DFT results

DFT-r2SCAN run on diamond-cubic germanium (No. 227), complex of a fluorine interstitial and a fluorine interstitial, at the measured lattice, charge 0, C2h symmetry, local vibrational mode: the 2nd highest of 4, shared by the defect's F and F (remark: the cell may be too small) finished: harm. freq. = 387 cm^-1, harmonic wavenumber for a supercell of 64 lattice sites with single-k-point sampling = 389 cm^-1
rev-vdW-DF2 run on bare hexagonal La2O3(0001), band of the C-H stretch of CH3 bonded to N (the highest in wavenumber of 3 such; one mode per cell) at the reacting site after the step SiMe3(NMe2) → SiMe3* + NMe2*, 1.2 nm² cell (remark: such values missed their lab check in r2SCAN+rVV10; the product may have lower forms) finished: harm. freq. = 2904 cm^-1
DFT-PBEsol run on (101) surface of α-cristobalite SiO₂ with 4.9 Q³ silanols/nm², band of the antisymmetric N-C stretch of CH2 bonded to C and N (mixed with the skeletal bend at CH2 bonded to two C; one mode per cell) at the reacting site after the step O-H* + SiMe3(NC4H8) → O-SiMe2(NC4H8)* + CH4, cell covering 1.6 square nanometres (remark: such values missed their lab check in r2SCAN+rVV10; the product may have lower forms) finished: harm. freq. = 1073 cm^-1
RPBE at r2SCAN's lattice run on 4H-silicon carbide, complex of a substitutional nitrogen impurity at the carbon site and a substitutional phosphorus impurity at the silicon site, 4H polytype, charge 0, Cs symmetry, local vibrational mode: the highest of 3, mostly of atoms other than the defect's P and N, in a phonon gap (remark: its lab check passed, but had no case like this) finished: harm. freq. = 692 cm^-1
r2SCAN+rVV10 run on clean Ru(0001) surface, band of the torsion of CH3 bonded to C (the lower in wavenumber of 2 such; one mode per cell) at the reacting site after the step SiH3(NiPr2) → SiH3* + NiPr2*, cell covering 1.0 square nanometres (remark: such values missed their lab check in r2SCAN+rVV10; the product may have lower forms) finished: harm. freq. = 310 cm^-1, harmonic vibrational frequency upon H-to-D isotopic substitution = 242 cm^-1
r2SCAN+rVV10 run on pristine β-Si₃N₄(0001), band of the C-C stretch of CH3 bonded to C (mixed with the rock of CH3 bonded to C; the highest in wavenumber of 3 such; 4 modes per cell) at the reacting site after the step Hf(NEtMe)4 → Hf(NEtMe)3* + NEtMe*, cell covering 1.5 square nanometres (remark: such values missed their lab check in r2SCAN+rVV10; the product may have lower forms) finished: intensity-weighted centroid of the harmonic frequencies = 1065 cm^-1
r2SCAN+rVV10 run on hydroxylated α-Al₂O₃(0001) (15.3 bridging OH/nm²), band of the O-H stretch of hydrogen-bonded OH bonded to two Al (the lower in wavenumber of 2 such; one mode per cell) at the reacting site before the step O-H* + O-Hf(OH)3* → (O)2Hf(OH)2* + H2O (earlier: HfCl4 binds at O-H and loses Cl as HCl, then H2O replaces the grafted group's Cl with OH, releasing HCl (three times)), cell covering 1.4 square nanometres (remark: such values missed their lab check in r2SCAN+rVV10) finished: harm. freq. = 3586 cm^-1, harmonic vibrational frequency upon H-to-D isotopic substitution = 2613 cm^-1
DFT-PBEsol run on hydroxylated anatase TiO₂(001) surface (4.7 terminal OH/nm²), band of the Ti-O stretch of OH bonded to Ti (the lower in wavenumber of 2 such; 3 modes per cell), cell covering 1.3 square nanometres (remark: such values missed their lab check in r2SCAN+rVV10; the real surface's full reconstruction is left out) finished: intensity-weighted centroid of the harmonic frequencies = 632 cm^-1
DFT-r2SCAN run on zinc-blende gallium arsenide (No. 216), complex of a gallium-on-arsenic antisite defect and a substitutional oxygen impurity at the arsenic site, charge -1, Cs symmetry, local vibrational mode: the highest of 2 found about its light atoms finished: harm. freq. = 391 cm^-1, harmonic wavenumber for a supercell of 64 lattice sites with single-k-point sampling = 391 cm^-1, harmonic vibrational frequency with ¹⁸O substituted for ¹⁶O at the defect O atom = 371 cm^-1
DFT-HSE06 run on 2H-MoS2 (P63/mmc), O on S's site, 2H polytype, at the measured lattice, charge 0, C3v symmetry, local vibrational mode: the 3rd highest of 3, mostly of atoms other than the defect's O, in a phonon gap (remark: its lab check passed, but had no case like this) finished: harm. freq. = 256 cm^-1
r2SCAN+rVV10 run on clean Rh(111) surface, band of the antisymmetric C-H stretch of CH3 bonded to O (2 modes per cell) at the reacting site before the step OMe* → O* + CH3* (earlier: OMe is adsorbed alone), cell covering 1.0 square nanometres (remark: such values missed their lab check in r2SCAN+rVV10) finished: intensity-weighted centroid of the harmonic frequencies = 3092 cm^-1, anharmonic frequency (Morse estimate) = 2960 cm^-1, harmonic vibrational frequency upon H-to-D isotopic substitution = 2295 cm^-1
DFT-r2SCAN run on alpha-gallium nitride, complex of a substitutional boron impurity at the gallium site and a substitutional lithium impurity at the gallium site, charge -1, C1 symmetry, local vibrational mode: the 2nd highest of 9 (remark: may lie within the host's longitudinal optical band) finished: harm. freq. = 762 cm^-1, harmonic local-mode frequency with boron-10 substituted for the defect's boron-11 atom = 777 cm^-1
rev-vdW-DF2 run on hydroxylated monoclinic HfO2(-111), with 2.3 terminal OH and 2.3 bridging OH per nm², band of the bend of OH bonded to Ga and Hf (mixed with the rock of CH3 bonded to C; the higher in wavenumber of 2 such; one mode per cell) at the reacting site after the step O-H* + GaEt3 → O-GaEt2* + C2H6, 1.3 nm² cell (remark: such values missed their lab check in r2SCAN+rVV10; the product may have lower forms) finished: harm. freq. = 928 cm^-1
rev-vdW-DF2 run on bare Mo(110), band of the C-H stretch of CH3 bonded to Ga and Mo (the lower in wavenumber of 2 such; one mode per cell) at the reacting site after the step GaMe3 → GaMe2* + Me*, 1.1 nm² cell (remark: such values missed their lab check in r2SCAN+rVV10; the product may have lower forms) finished: harm. freq. = 2755 cm^-1
PBEsol at r2SCAN's lattice run on monoclinic zirconia (No. 14), complex of a substitutional carbon impurity at the oxygen site and a substitutional yttrium impurity at the zirconium site, charge +3, at a 3-fold site of O, C1 symmetry, local vibrational mode: the highest of 3, mainly a stretch of O-C (remark: its lab check passed, but had no case like this) finished: harm. freq. = 1290 cm^-1
HSE06 at r2SCAN's lattice run on rutile germanium dioxide (No. 136), complex of a substitutional fluorine impurity at the oxygen site and a substitutional nitrogen impurity at the oxygen site, charge 0, C2v symmetry, local vibrational mode: the 2nd highest of 2 (remark: its lab check passed, but had no case like this; may lie within the host's longitudinal optical band) finished: harm. freq. = 906 cm^-1
DFT-r2SCAN run on monoclinic gallium oxide, complex of a substitutional beryllium impurity at the gallium site and a vacant oxygen site, charge -1, at a 6-fold site of Ga and a 3-fold site of O, C1 but nearly Cs symmetry, local vibrational mode: the 2nd highest of 2 (remark: its lab check passed, but had no case like this) finished: harm. freq. = 866 cm^-1
r2SCAN+rVV10 run on clean Ir(111) surface, band of the umbrella of CH3 bonded to O (one mode per cell) at the reacting site before the step OMe* + H* → MeOH (earlier: MeOH dissociates at a bond to H), cell covering 1.0 square nanometres (remark: such values missed their lab check in r2SCAN+rVV10) finished: harm. freq. = 1416 cm^-1
PBEsol at r2SCAN's lattice run on cuprite cuprous oxide, complex of a vacant copper site and a hydrogen interstitial, charge 0, C3v symmetry, local vibrational mode: the 2nd highest of 5, a bend or wag of H across its bond to O, 2-fold degenerate (remark: may depend on the cell's size and k-points) finished: harm. freq. = 1169 cm^-1
rev-vdW-DF2 run on (110)-oriented silicon with hydrogen surface termination outside the reaction site, band of the bend of SiH bonded to three Si (4 modes per cell) at the reacting site after the step AsH3(g) → AsH2* + H* (at two bonded surface atoms (bare Ge and bare Ge)), cell covering 1.3 square nanometres (remark: the product may have lower forms) finished: intensity-weighted centroid of the harmonic frequencies = 609 cm^-1
DFT-PBEsol run on bare Al(111), band of the Mo-C stretch of C bonded to Mo and O (one mode per cell) at the reacting site after the step Mo(CO)6 → Mo(CO)5* + CO*, 1.1 nm² cell (remark: such values missed their lab check in r2SCAN+rVV10; the product may have lower forms) finished: harm. freq. = 415 cm^-1
DFT-r2SCAN run on bixbyite In2O3 (Ia-3), C on O's site next to F on O's site, charge +1, C1 symmetry, local vibrational mode: the 2nd highest of 3 (remark: its lab check passed, but had no case like this; may lie within the host's longitudinal optical band) finished: harm. freq. = 655 cm^-1, vibrational frequency in the harmonic approximation with the defect's C labelled as ¹³C rather than ¹²C = 647 cm^-1